When a Ga3B2NP4(11-20) slab in R3m (6.9 Å slab) is calculated with optPBE-vdW, the IP is 5.47 eV.

When S substituting for Si in C40 chromium disilicide (1 out of 18) is calculated with SevenNet-0+D3(BJ) (machine-learned potential), the substitution energy is 0.40 eV.

When Mo substituting for Ge in L21 MnCo2Ge (1 out of 8) is calculated with GGA-PBEsol, the DOS within ~0.4 eV of EF is 0.461 states/eV per atom, the spin polarisation of the electronic states near the Fermi level is 34.62 %, the net spin magnetic moment per cell is 41.99 Bohr magnetons and the highest spin magnetic moment among all atomic sites is 3.146 Bohr magnetons.

We ran PET-MAD-S 1.6 (machine-learned potential) on a neutral missing Zn atom in YRhZn4 in F-43m (pure-element reservoirs, 24-atom supercell) (remark: doubtful: the cell isn't fully relaxed) and found that its formation enthalpy is 0.71 eV.

When Nb3Mo2Ru in Cmmm is calculated with GAM, the calculated Eg is 0.00 eV.

When Zr3NbGa2C2 in P3m1 is calculated with PET-OMAD-S (machine-learned potential), the GH is 84.01 GPa, the VRH-averaged elastic modulus E is 207.9 GPa, the stiffness matrix element C11 is 241.5 GPa, the stiffness matrix element C12 is 74.42 GPa, the stiffness matrix element C13 is 85.15 GPa and the stiffness matrix element C33 is 216.2 GPa.

We ran r²SCAN on Cu substituting for Au in Sr2Au in I4/mcm (1 out of 8) and found that its substitution energy is 1.83 eV.

We ran r2SCAN+rVV10 on Mg2FeRh4Ge in P4/mmm and found that its DOS within ~0.4 eV of EF is 0.234 states/eV per atom, its spin polarisation of the electronic states near the Fermi level is 0.34 % and its highest spin magnetic moment among all atomic sites is 3.531 Bohr magnetons.

When neutral interstitial F in copper(III) fluoride in Im-3 (32-atom supercell, F-rich conditions) is calculated with r2SCAN+D4 (remark: doubtful: the cells may differ in a second way, such as a distortion that only some of them made, so their differences needn't come from the stated change), the formation enthalpy is 1.72 eV.

We ran LDA on Cl substituting for O (site 2 of 3) in ZrMoO5 in C2/c (1 in 20) and found that its calculated maximum bandgap in the neighbourhood of the Fermi energy is 1.976 eV and its calculated E_gap (HOMO-LUMO) is 0.266 eV.

When La substituting for Sr (10-fold site) in tristrontium silicate in I4/mcm (1 out of 12) is calculated with GGA-PBEsol, the substitution energy is 1.46 eV.

We ran r2SCAN+SOC on Ga substituting for Pt (next to 1 Au and 11 Pt) in Pt8Au in I4/mmm (1 out of 24) (remark: doubtful: it includes the strain energy of another functional's geometry) and found that its substitution energy is -1.56 eV.

When Pd substituting for Al (4-fold site) in brownmillerite dicalcium aluminate (1 out of 8) is calculated with GGA-PBEsol, the net spin magnetic moment per cell is 1 Bohr magnetons and the highest spin magnetic moment among all atomic sites is 0.421 Bohr magnetons.

We ran HSE on a ScAuSn(10-10) slab in P63mc (15.7 Å slab) and found that its calculated Eg is 0.00 eV.

We ran r²SCAN on a neutral missing N atom in Al3BN2P2 in P-4m2 (simulation box of 64 atoms) and found that its net spin magnetic moment per cell is 1 Bohr magnetons.

We ran r²SCAN on a neutral missing Ag atom (next to 8 Ag and 4 Cu) in Ag4Cu in I4/mmm (simulation box of 25 atoms) and found that its mean radial displacement of the defect's first coordination shell (positive outward) is -0.051 Å and its greatest distance moved by any host atom is 0.091 Å.

We ran HSE on an Ag2Te2Se(100) slab in C2/m (10.4 Å slab) (remark: doubtful: it includes the strain energy of another functional's geometry) and found that its E_surf is 0.26 J/m^2.

When the neutral O interstitial in AgAl in P21/m (32-atom supercell, Ag-rich conditions) is calculated with r2SCAN+rVV10 (remark: doubtful: it includes the strain energy of another functional's geometry), the formation enthalpy is -3.32 eV.

We ran r²SCAN on Pb substituting for Ag in LaAu4Ag2 in I4/mmm (doped with 12.5% lead) and found that its DOS within ~0.4 eV of EF is 0.409 states/eV per atom.

When La4CSe3 in P2/c is calculated with PET-OMat-S (machine-learned potential), the atomic volume is 26.8 A^3/atom.

We ran GGA-PBEsol on a neutral Mo-on-Nb antisite in NbMo5 in C2/m (36-atom cell, Nb-rich) (remark: doubtful) and found that its formation enthalpy is 0.30 eV.

When an Au2Sn3(0001) slab in P63/mmc (13.1 Å slab) is calculated with GGA-PBEsol, the calculated Eg is 0.00 eV.

We ran GGA-PBEsol on N substituting for O (site 1 of 3) in WPO5 in C2/c (1 out of 20) and found that its substitution energy is 2.52 eV.

We ran GGA-PBEsol on a ScHfIr2(110) slab in P4/mmm (11.0 Å slab) and found that its DOS within ~0.2 eV of EF is 0.676 states/eV per atom.